Calculated properties

DFT (PBEsol) run on GaV₃C [Cmcm] finished: bulk modulus B0 = 197 GPa
r2SCAN+D3(BJ) run on Hg₂NaRbBr₆ [R3̄] finished: computed bandgap = 2.60 eV
r2SCAN meta-GGA run on V₆GeSb [Pm3̄], Si dopant on a Sb site (Si_Sb), site fraction 1/4 finished: electronic DOS in a window of about ±0.4 eV centered on the Fermi energy = 1.065 states/eV per atom
HSE06 hybrid DFT run on KP₂BiSe₆ [P2₁], Sn dopant on a Bi site (Sn_Bi), site fraction 1/4 finished: substitutional energy = 0.78 eV
r2SCAN meta-GGA run on MgZn3Se3Te [R3m], Cu substituting for Zn (site 3 of 3), 1 in 12 finished: substitutional energy = 1.20 eV
CHGNet 0.3.0 (machine-learned potential) run on MgSc2MnO6 [R-3] (remark: without LO-TO splitting) finished: maximum zone-center phonon frequency (no LO-TO splitting) = 563 cm^-1
HSEsol run on InMg₂SrGe [I4mm], (100) facet, d_slab = 9.1 Å finished: computed bandgap = 0.00 eV
vdW-DF3-opt1 run on Al₃PtTa₂ [R3̄m] finished: electronic DOS in a window of about ±0.4 eV centered on the Fermi energy = 0.481 states/eV per atom
HSE06 hybrid DFT run on AuAsTe [P1̄], neutral interstitial Ar atom (Arᵢ), 30-atom supercell, referenced to the pure elements (remark: doubtful: it includes the strain energy of another functional's geometry) finished: defect formation enthalpy ΔHf = 3.23 eV
DFT (PBEsol) run on Sr5SnSe6 [C2/m], (010) surface, 6.5 Å film finished: surface energy per unit area = 0.82 J/m^2
GAM run on Ga₄CoIr₂ [R3̄m], Ru dopant on an Ir site (Ru_Ir), site fraction 1/8 (remark: doubtful: it includes the strain energy of another functional's geometry) finished: substitutional energy = 0.55 eV
HISS run on Sn2Zr3Se8 [C2/m], (110) surface, 6.7 Å film (remark: doubtful: it includes the strain energy of another functional's geometry) finished: surface energy per unit area = 0.37 J/m^2